Calculated properties

We ran r2SCAN linear response, mean field on Rb2CoPtF6 [P4/mmm, #123] and found that its mean-field Néel temperature T_N from linear-response theory is 644 K.
We ran PBE linear response, mean field on SrReO3 [R-3c, #167] (transition: Néel) and found that its mean-field Néel temperature T_N from linear-response theory is 1201 K.
When NaRhF6 [I-4m2, #119] (transition: Néel) is calculated with r2SCAN linear response, the mean-field Néel temperature T_N from linear-response theory is 36 K, the Curie-Weiss temperature from linear response is -39 K, the energy width of the spin-wave dispersion from a linear-response (LR) calculation is 10 meV and the spin-wave velocity (linear response) is 4.6 km/s.
When RbCoF4 [P4/mmm, #123] (transition: Néel) is calculated with PBE+U linear response, mean field, the mean-field Néel temperature T_N from linear-response theory is 520 K.